rhombohedral TlCu2HgBr6 in R-3 by r2SCAN+rVV10 -> nearest-neighbour bond length d(Cu–Br) 2.33 Å, nearest-neighbour bond length d(Hg–Br) 2.80 Å, nearest-neighbour bond length d(Tl–Br) 3.07 Å
cubic Mn2FeSi in F-43m by DFT (r2SCAN) -> nearest-neighbour bond length d(Fe–Si) 2.45 Å, nearest-neighbour bond length d(Mn–Fe) 2.45 Å, NN Mn–Mn separation 2.45 Å
triclinic Ba2Cu2F7 in P-1 by r2SCAN+U -> nearest-neighbour bond length d(Cu–F) 1.95 Å, nearest-neighbour bond length d(Ba–F) 2.54 Å
cubic RhBi4 in Ia-3d by r2SCAN+rVV10 -> nearest-neighbour bond length d(Rh–Bi) 2.84 Å
Zn4Ga2Al3 in P3m1 by DFT (r2SCAN) -> nearest-neighbour bond length d(Zn–Ga) 2.59 Å, NN Zn–Zn separation 2.71 Å, nearest-neighbour bond length d(Zn–Al) 2.77 Å, NN Al–Al separation 2.81 Å, NN Ga–Ga separation 2.81 Å
Y2CoZn16 in R3m by DFT (r2SCAN) -> NN Zn–Zn separation 2.52 Å, nearest-neighbour bond length d(Co–Zn) 2.53 Å, nearest-neighbour bond length d(Y–Co) 3.04 Å, nearest-neighbour bond length d(Y–Zn) 3.07 Å
hexagonal YPtCu in P-6m2 by DFT (r2SCAN) -> nearest-neighbour bond length d(Pt–Cu) 2.48 Å, nearest-neighbour bond length d(Y–Pt) 3.07 Å
triclinic C14H15N3O4S in P-1 by r2SCAN+rVV10 -> nearest-neighbour bond length d(C–S) 1.68 Å
tetragonal VCo5Al4 in P4/mmm by DFT (r2SCAN) -> nearest-neighbour bond length d(Co–Al) 2.46 Å, nearest-neighbour bond length d(V–Co) 2.46 Å
MnPt5Ga in P4/mmm by DFT (r2SCAN) -> nearest-neighbour bond length d(Pt–Ga) 2.55 Å, nearest-neighbour bond length d(Mn–Pt) 2.76 Å
Nd2(C2O4)(HPO3)2·4H2O in P-1 by DFT (r2SCAN) -> nearest-neighbour bond length d(H–O) 0.97 Å, nearest-neighbour bond length d(C–O) 1.25 Å, nearest-neighbour bond length d(H–P) 1.40 Å, nearest-neighbour bond length d(P–O) 1.52 Å, nearest-neighbour bond length d(Nd–O) 2.39 Å
monoclinic InUBr5 in C2/c by r2SCAN+U -> nearest-neighbour bond length d(U–Br) 2.73 Å, nearest-neighbour bond length d(In–Br) 3.26 Å
orthorhombic CeAsS in Pnma by DFT (r2SCAN) -> NN As–As separation 2.56 Å, nearest-neighbour bond length d(Ce–S) 2.89 Å
monoclinic Sc4BBr3Cl2 in C2/m by DFT (r2SCAN) -> nearest-neighbour bond length d(Sc–B) 2.29 Å, nearest-neighbour bond length d(Sc–Cl) 2.57 Å, nearest-neighbour bond length d(Sc–Br) 2.75 Å
monoclinic Y6BiAs3P2 in C2/m by r2SCAN+rVV10 -> nearest-neighbour bond length d(Y–As) 2.83 Å, nearest-neighbour bond length d(Y–P) 2.84 Å, nearest-neighbour bond length d(Y–Bi) 3.02 Å
trigonal CuOsF6 in P-31c by r2SCAN+U -> nearest-neighbour bond length d(Os–F) 1.91 Å, nearest-neighbour bond length d(Cu–F) 2.14 Å
SrAuSi3 in I4mm by DFT (r2SCAN) -> nearest-neighbour bond length d(Au–Si) 2.52 Å, nearest-neighbour bond length d(Sr–Si) 3.27 Å
monoclinic BiGa2AlSe6 in C2/c by r2SCAN+rVV10 -> nearest-neighbour bond length d(Ga–Se) 2.33 Å, nearest-neighbour bond length d(Al–Se) 2.40 Å, nearest-neighbour bond length d(Bi–Se) 2.80 Å
tetragonal Y5Mg4Al in P4/mmm by DFT (r2SCAN) -> nearest-neighbour bond length d(Y–Al) 3.17 Å, nearest-neighbour bond length d(Y–Mg) 3.28 Å
orthorhombic ordered NaMg0.5Zn0.5Sb in Ibam by r2SCAN+rVV10 -> nearest-neighbour bond length d(Zn–Sb) 2.78 Å, nearest-neighbour bond length d(Mg–Sb) 2.85 Å, nearest-neighbour bond length d(Na–Sb) 3.18 Å
trigonal Ba3Sc2TaO9 in P-3m1 by DFT (r2SCAN) -> nearest-neighbour bond length d(Ta–O) 1.99 Å, nearest-neighbour bond length d(Sc–O) 2.08 Å, nearest-neighbour bond length d(Ba–O) 2.91 Å
rhombohedral BaSrNiRh in R3m by r2SCAN+rVV10 -> nearest-neighbour bond length d(Ni–Rh) 2.44 Å, nearest-neighbour bond length d(Sr–Ni) 3.10 Å, nearest-neighbour bond length d(Ba–Rh) 3.18 Å
triclinic C14H8Cl4N2OS in P-1 by r2SCAN+rVV10 -> nearest-neighbour bond length d(H–N) 1.02 Å, nearest-neighbour bond length d(C–H) 1.08 Å, nearest-neighbour bond length d(C–O) 1.22 Å, nearest-neighbour bond length d(C–N) 1.34 Å, NN C–C separation 1.38 Å, nearest-neighbour bond length d(C–S) 1.68 Å
YbAtF in P4/nmm by r2SCAN+rVV10 -> nearest-neighbour bond length d(Yb–F) 2.40 Å, nearest-neighbour bond length d(Yb–At) 3.33 Å
MnTeO4 in Cmmm by r2SCAN+U -> nearest-neighbour bond length d(Te–O) 1.89 Å, nearest-neighbour bond length d(Mn–O) 2.08 Å
Tl4Br3F2 in C2/m by r2SCAN+rVV10 -> nearest-neighbour bond length d(Tl–F) 2.39 Å, nearest-neighbour bond length d(Tl–Br) 3.08 Å
Ba2As6O11 in P1 by DFT (r2SCAN) -> nearest-neighbour bond length d(As–O) 1.68 Å, nearest-neighbour bond length d(Ba–O) 2.71 Å
rhombohedral CaMg2Rh3O8 in R3m by DFT (r2SCAN) -> nearest-neighbour bond length d(Rh–O) 2.00 Å, nearest-neighbour bond length d(Mg–O) 2.03 Å, nearest-neighbour bond length d(Ca–O) 2.14 Å
hexagonal Y3CuGa3Sn2 in P-62m by DFT (r2SCAN) -> nearest-neighbour bond length d(Cu–Ga) 2.67 Å, nearest-neighbour bond length d(Y–Cu) 2.78 Å, nearest-neighbour bond length d(Ga–Sn) 2.93 Å
monoclinic Fe7Sn8 in P2/m by DFT (r2SCAN) -> nearest-neighbour bond length d(Fe–Sn) 2.61 Å
orthorhombic BaCaSn3 in Cmcm by DFT (r2SCAN) -> NN Sn–Sn separation 2.84 Å, nearest-neighbour bond length d(Ca–Sn) 3.23 Å, nearest-neighbour bond length d(Ba–Sn) 3.68 Å
tetragonal V2NiB2 in P4/mbm by DFT (r2SCAN) -> NN B–B separation 1.76 Å, nearest-neighbour bond length d(Ni–B) 2.19 Å, nearest-neighbour bond length d(V–B) 2.24 Å